First-principles data

N₈Si₃Ti₃ (No. 6) | r2SCAN | theoretical band gap 1.90 eV